{"compound": "ordered Sn₀.₅Si₀.₅O₂", "space_group": "#3", "system": "uniaxial strain ε = +2% along [010]", "method": "DFT (r2SCAN)", "lattice parameter a [Å]": 5.708, "lattice parameter b [Å]": 5.368, "length of lattice vector c [Å]": 8.380, "D_calc [g/cm³]": 4.130, "mean distance to the closest neighbouring atom [Å]": 1.713, "minimum distance from Si to its nearest neighbors [Å]": 1.619}
{"compound": "CoNiSiO₄", "space_group": "#14", "method": "PBE+U", "lattice parameter a [Å]": 6.026, "lattice parameter b [Å]": 4.785, "length of lattice vector c [Å]": 10.33, "angle between the a and c axes of the conventional cell [degrees]": 90.00}
{"compound": "Ca3Ni4Bi8", "space_group": "Pbam", "method": "DFT-PBE", "lattice parameter a [Å]": 10.82, "lattice parameter b [Å]": 17.02, "length of lattice vector c [Å]": 4.047}
{"compound": "anatase titania", "space_group": "#141", "observed": "a = 3.776, c = 9.486 Å (anatase), density = 3.8 g/cm³ (anatase, powder, 298 K)", "method": "DFT-PBEsol", "lattice parameter a [Å]": 3.779, "length of lattice vector c [Å]": 9.562, "D_calc [g/cm³]": 3.885, "mean distance to the closest neighbouring atom [Å]": 1.932, "minimum distance from Ti to its nearest neighbors [Å]": 1.932, "maximum first-shell bond length around titanium [Å]": 1.986}
{"compound": "SrPbNd₄O₈", "space_group": "#38", "system": "(010)-plane biaxial strain: +1.5%", "method": "DFT-PBE", "lattice parameter a [Å]": 11.62, "lattice parameter b [Å]": 3.499, "length of lattice vector c [Å]": 11.82, "D_calc [g/cm³]": 6.909, "mean distance to the closest neighbouring atom [Å]": 2.369, "minimum distance from Pb to its nearest neighbors [Å]": 2.382}
{"compound": "ordered Mg₀.₅Hg₀.₅S", "space_group": "#115", "method": "DFT-PBEsol", "lattice parameter a [Å]": 4.113, "length of lattice vector c [Å]": 5.653, "D_calc [g/cm³]": 5.018, "mean distance to the closest neighbouring atom [Å]": 2.472}
{"compound": "LuYAl₂O₆", "space_group": "#123", "system": "at 4 gigapascals", "method": "DFT-PBEsol", "lattice parameter a [Å]": 3.636, "length of lattice vector c [Å]": 7.272, "D_calc [g/cm³]": 7.147, "mean distance to the closest neighbouring atom [Å]": 1.965, "minimum distance from O to its nearest neighbors [Å]": 1.806, "maximum first-shell bond length around oxygen [Å]": 1.830}
{"compound": "ordered GaP₀.₇₅As₀.₂₅", "space_group": "#156", "method": "DFT-PBE", "lattice parameter a [Å]": 3.925, "length of lattice vector c [Å]": 12.93, "D_calc [g/cm³]": 4.300, "mean distance to the closest neighbouring atom [Å]": 2.401}
{"compound": "ordered Pb₃SnSe₃.₅Te₀.₅", "space_group": "#6", "method": "DFT-PBEsol", "lattice parameter a [Å]": 10.58, "lattice parameter b [Å]": 4.317, "length of lattice vector c [Å]": 10.59, "D_calc [g/cm³]": 7.872, "mean distance to the closest neighbouring atom [Å]": 3.015, "angle between the a and c axes of the conventional cell [degrees]": 109.4}
{"compound": "SnGe₂O₆", "space_group": "#5", "system": "(001)-plane biaxial strain: +2.4%", "method": "DFT (r2SCAN)", "lattice parameter a [Å]": 9.367, "lattice parameter b [Å]": 5.058, "length of lattice vector c [Å]": 5.791, "D_calc [g/cm³]": 4.358, "mean distance to the closest neighbouring atom [Å]": 1.769, "minimum distance from O to its nearest neighbors [Å]": 1.738}
{"compound": "GeSi₂P₄", "space_group": "#11", "system": "(100)-plane biaxial strain: -1.2%", "method": "DFT-PBEsol", "lattice parameter a [Å]": 9.707, "lattice parameter b [Å]": 3.671, "length of lattice vector c [Å]": 9.708, "D_calc [g/cm³]": 2.764, "mean distance to the closest neighbouring atom [Å]": 2.260, "minimum distance from P to its nearest neighbors [Å]": 2.234}
{"compound": "ordered W₀.₅Mo₀.₅O₃", "space_group": "#38", "system": "(001)-plane biaxial strain: -1%", "method": "DFT-PBEsol", "lattice parameter a [Å]": 7.318, "lattice parameter b [Å]": 5.432, "length of lattice vector c [Å]": 5.574, "D_calc [g/cm³]": 5.633, "mean distance to the closest neighbouring atom [Å]": 1.783, "minimum distance from Mo to its nearest neighbors [Å]": 1.733}
{"compound": "CdSnO₂", "space_group": "#99", "system": "at 1 gigapascals", "method": "r²SCAN+D3(BJ)", "lattice parameter a [Å]": 3.872, "length of lattice vector c [Å]": 4.333, "D_calc [g/cm³]": 6.727, "mean distance to the closest neighbouring atom [Å]": 2.179, "minimum distance from Sn to its nearest neighbors [Å]": 2.161, "maximum first-shell bond length around tin [Å]": 2.161}
{"compound": "Co₃Cu", "space_group": "#139", "method": "DFT-PBE", "lattice parameter a [Å]": 3.553, "length of lattice vector c [Å]": 7.077, "D_calc [g/cm³]": 8.934, "mean distance to the closest neighbouring atom [Å]": 2.507}
{"compound": "iron(II) selenide (FeSe)", "space_group": "#129", "system": "uniaxial strain ε = +1.5% along [110]", "observed": "unstrained FeSe (P4/nmm): density = 6.7 g/cm³ (300 K); unstrained FeSe (PbO type (B10), P4/nmm): a = 3.773, c = 5.529 Å (low-temperature form)", "method": "rev-vdW-DF2", "remark": "doubtful", "lattice parameter a [Å]": 3.670, "length of lattice vector c [Å]": 5.425, "D_calc [g/cm³]": 6.127, "mean distance to the closest neighbouring atom [Å]": 2.301, "minimum distance from Se to its nearest neighbors [Å]": 2.301, "maximum first-shell bond length around selenium [Å]": 2.301}
{"compound": "ZrSi₃C₂Ge₂", "space_group": "#160", "system": "at 5 gigapascals", "method": "DFT-PBEsol", "lattice parameter a [Å]": 3.029, "length of lattice vector c [Å]": 43.17, "D_calc [g/cm³]": 5.005, "mean distance to the closest neighbouring atom [Å]": 2.113, "minimum distance from Ge to its nearest neighbors [Å]": 2.447, "maximum first-shell bond length around germanium [Å]": 2.634}